{"compound": "zinc-blende CdTe", "space_group": "No. 216", "system": "W-on-Cd substitution, charge-state-specific ground-state geometry", "method": "hybrid DFT (HSE06)", "remark": "not checked against measurements", "transition level above the valence band top at a hydrostatic volume change of -1.5% (+2/+1) [eV]": 0.734, "transition level above the valence band top at a hydrostatic volume change of +1.5% (+2/+1) [eV]": 0.811, "transition level above the valence band top at -2% biaxial strain in the (001) plane in the most favourable orientation (+2/+1) [eV]": 0.610, "transition level above the valence band top at +2% biaxial strain in the (001) plane in the most favourable orientation (+2/+1) [eV]": 0.661, "transition level above the valence band top at -1% strain under uniaxial stress along [110] in the most favourable orientation (+2/+1) [eV]": 0.709, "transition level above the valence band top at +1% strain under uniaxial stress along [110] in the most favourable orientation (+2/+1) [eV]": 0.723}